Simulation summary

Ba5Er2Al2ZrO13 [P63/mmc], (0001) surface, ending in Al over 3 O, from the bulk band edges by HSE06 hybrid DFT (remark: 4f levels left out) → conduction band minimum below the vacuum level 1.6 eV
Ag1 Au1 F6 Pd1(100) [P42nm], outermost layer F, subsurface 2 F, from the bulk band edges by r2SCAN meta-GGA → conduction band minimum below the vacuum level 6.7 eV
Ba3Y2Cu2PtO10 [C2/m], (001) surface, ending in half a plane of O over O, from the bulk band edges by r2SCAN meta-GGA → conduction band minimum below the vacuum level 3.6 eV
Ba(OH)2·H2O(110) [Pmc21], outermost layer H (out of OH), subsurface O (out of OH), OH and BaH, from the bulk band edges by r2SCAN+rVV10 → conduction band minimum below the vacuum level 0.9 eV
Cd1 Cu2 Ge1 S2 Se2(101) [C2], outermost layer CuS, subsurface CdGeSe2, from the bulk band edges by r2SCAN meta-GGA → conduction band minimum below the vacuum level 4.8 eV
LiLa2IrO6 [P21/c], (011) surface, ending in half a plane of Li over O, from the bulk band edges by HSE06 hybrid DFT → conduction band minimum below the vacuum level 3.1 eV
Bi6GeTe10 [R-3m], (0001) surface, ending in Te over Bi, Te, Bi, Te, Te, Bi, Te and Ge, from the bulk band edges by HSE06 hybrid DFT → conduction band minimum below the vacuum level 4.3 eV
calcium scandium oxide (CaSc2O4) [Pnma], (001) surface, outermost layer O, subsurface O and Ca, from the bulk band edges by HSE06 hybrid DFT → conduction band minimum below the vacuum level 1.6 eV
AlVO3 [P-1], (001) surface, ending in V over 3 O, from the bulk band edges by r2SCAN+U → conduction band minimum below the vacuum level 3.0 eV
alpha-Sr2Cu(BO3)2(001), outermost layer half a layer of Cu, subsurface O, from the bulk band edges by HSE06 hybrid DFT → conduction band minimum below the vacuum level 2.4 eV
Au2 Ba1 S4 Sn1(010) [C2221], outermost layer Ba, subsurface 2 S, from the bulk band edges by r2SCAN+rVV10 → conduction band minimum below the vacuum level 3.3 eV
α-TeO2 [P41212], (001) surface, ending in O over Te, from the bulk band edges by r2SCAN meta-GGA → conduction band minimum below the vacuum level 2.8 eV